Calculated properties

β-ZrF4(100) with one added ZrF4 unit, ligand transfer F* + BCl3 → Cl* + BFCl2, which hands Cl to the added Zr atom (originally bonded to 6 F), 1.54 nm² cell by transition-state theory on RPBE//r²SCAN+rVV10 (remark: r2SCAN+rVV10 missed its lab check on barriers) => log10 of the gas-surface reaction rate per open site in s⁻¹ at 1 Torr and 150 °C, gas phase as the initial state -5.1, log10 of the gas-surface reaction rate per open site in s⁻¹ at 1 Torr and 250 °C, gas phase as the initial state -3.9, log10 of the gas-surface reaction rate per open site in s⁻¹ at 1 Torr and 350 °C, gas phase as the initial state -3.1
Si(111), with one F on each top Si atom, etch step Cl2(g) → Cl (on a further Si) + Cl (on a further Si), with the surface's Si-Si and Si-Si parted, and Si-F formed (the first reaction of Cl2 near the Si-Si back bond of (*Si)SiF3; once the site has reacted with 2 F2), 1.15 nm² cell by transition-state theory on r²SCAN+rVV10 (remark: this method missed its lab check on barriers; an adsorbed atom starts beneath the surface; another bond may react more easily) => log10 of the elementary-step rate per free surface site in s⁻¹ from the gas at p = 1 Torr and T = 25 °C -13.0, log10 of the elementary-step rate per free surface site in s⁻¹ from the gas at p = 1 Torr and T = 250 °C -6.5, log10 of the elementary-step rate per free surface site in s⁻¹ from the gas at p = 1 Torr and T = 600 °C -2.9, log10(k/s⁻¹) for barrier crossing from the adsorbed state at 25 °C -6.7, log10(k/s⁻¹) for barrier crossing from the adsorbed state at 250 °C 1.0
AlN(10-10) slab, otherwise clean, reaction NH3(g) + Cl* → NH2* + HCl(g) (exchange with a surface group; the molecule's H atom bonds to the surface group's Cl atom, and the rest of the molecule stays on the surface) at a surface Al atom, with H bound to one N next to the site, in a cell of 1.23 nm² by transition-state theory on r²SCAN+rVV10 (remark: not checked against measurements; a higher saddle may lie on the way; the barrier may be largely the molecule's release from another site; the products lie above the transition state) => common logarithm of the reaction rate in s⁻¹ per open site under 1 Torr of reactant gas at 1100 °C -0.5, common logarithm of the reaction rate in s⁻¹ per open site under 1 Torr of reactant gas at 1350 °C 0.1, common logarithm of the reaction rate in s⁻¹ per open site under 1 Torr of reactant gas at 1600 °C 0.5, log10(k/s⁻¹) from the adsorbed state at 1100 °C 2.8, log10(k/s⁻¹) from the adsorbed state at 1350 °C 4.5, log10(k/s⁻¹) from the adsorbed state at 1600 °C 5.7
clean Ge(001)-(2×1) surface, reaction Si3H8(g) → SiH(SiH3)2* + H* (dissociative adsorption; SiH(SiH3)2 goes to the Sn atom and H to the Ge atom) at neighbouring atoms of two dimers in one row (bare Ge and bare Sn), 2.56 nm² slab cell by transition-state theory on r²SCAN+rVV10 (remark: this method missed its lab check on barriers; a state with two lone dangling bonds may have a lower, spin-polarized form) => common logarithm of the barrier-crossing frequency per free site, in s⁻¹, from the gas at 1 Torr and 300 °C 0.6, common logarithm of the barrier-crossing frequency per free site, in s⁻¹, from the gas at 1 Torr and 400 °C 0.6, common logarithm of the barrier-crossing frequency per free site, in s⁻¹, from the gas at 1 Torr and 500 °C 0.6, log10(k/s⁻¹) from the adsorbed state at 300 °C 7.0, log10(k/s⁻¹) from the adsorbed state at 400 °C 7.9, log10(k/s⁻¹) from the adsorbed state at 500 °C 8.6
hydroxylated α-cristobalite SiO2(101) with 4.9 single silanols per nm², reaction O-GeMe3* + O3 → O-GeMe2(OOOMe)* (oxidant's insertion; following O-H* + GeMe4 → O-GeMe3* + CH4; the grafted Ge is bonded to one O of the surface), 1.63 nm² slab cell by transition-state theory on r²SCAN+rVV10 (remark: not checked against measurements; one determinant describes ozone poorly) => common logarithm of the barrier-crossing frequency per free site, in s⁻¹, from the gas at 1 Torr and 100 °C -6.8, common logarithm of the barrier-crossing frequency per free site, in s⁻¹, from the gas at 1 Torr and 200 °C -5.0, common logarithm of the barrier-crossing frequency per free site, in s⁻¹, from the gas at 1 Torr and 300 °C -3.8, common logarithm of the barrier-crossing frequency per free site, in s⁻¹, from the gas at 1 Torr and 400 °C -2.9, log10(k/s⁻¹) from the adsorbed state at 100 °C -0.2, log10(k/s⁻¹) from the adsorbed state at 200 °C 2.2
Ge(100)-(2×1) with mixed SH/H termination, one SH and one H on every dimer, all SH on a common side of the row, etch step (*Ge)2(*GeH)Ge(SH) + H2O(g) → (*Ge)2(*GeH)Ge(OH) + H2S(g) (H2O replacing SH), initial geometry of the site Ge: Ge–S 2.26 Å, Ge–Ge 2.45, 2.46 and 2.50 Å, 1.28 nm² in-plane cell by transition-state theory on ωB97M-V//r²SCAN+rVV10 (remark: r2SCAN+rVV10 missed its lab check on barriers) => log10 of the gas-surface reaction rate per open site in s⁻¹ at 1 Torr and 25 °C, gas phase as the initial state -13.8, log10 of the gas-surface reaction rate per open site in s⁻¹ at 1 Torr and 250 °C, gas phase as the initial state -7.1, log10 of the gas-surface reaction rate per open site in s⁻¹ at 1 Torr and 600 °C, gas phase as the initial state -3.4, log10(k/s⁻¹) from the adsorbed state at 25 °C -9.8, log10(k/s⁻¹) from the adsorbed state at 250 °C -0.6, log10(k/s⁻¹) from the adsorbed state at 600 °C 4.2
F/NH-terminated β-Si3N4(0001) (6.0 F/nm², 6.0 NH/nm²), etch step (*N)2SiF2 + HCl(g) → (*N)SiClF2 + *NH (HCl breaking the Si-N back bond; once the site has reacted with 1 HF; the site also has a dative bond to *NH2), periodic slab with a lateral area of 1.50 nm² by transition-state theory on RPBE//r²SCAN+rVV10 (remark: r2SCAN+rVV10 missed its lab check on barriers) => log10 of the elementary-step rate per free surface site in s⁻¹ from the gas at p = 1 Torr and T = 25 °C -46.5, log10 of the elementary-step rate per free surface site in s⁻¹ from the gas at p = 1 Torr and T = 250 °C -25.7, log10 of the elementary-step rate per free surface site in s⁻¹ from the gas at p = 1 Torr and T = 600 °C -14.6
clean m-ZrO2(001), etch step CH2F2(g) → CH2F (on 1 O and 1 Zr) + F (on 2 Zr), with the surface's Zr-O parted (CH2F2 breaking its C-F bond), lateral cell area of 1.07 nm² by transition-state theory on ωB97M-V//r²SCAN+rVV10 (remark: not checked against measurements; the surface is metastable, as it has a lower form) => log10 of the gas-surface reaction rate per open site in s⁻¹ at 1 Torr and 250 °C, gas phase as the initial state -3.2, log10 of the gas-surface reaction rate per open site in s⁻¹ at 1 Torr and 600 °C, gas phase as the initial state -1.1, log10(k/s⁻¹) from the adsorbed state at 25 °C -7.8, log10(k/s⁻¹) from the adsorbed state at 250 °C 0.8, log10(k/s⁻¹) from the adsorbed state at 600 °C 5.5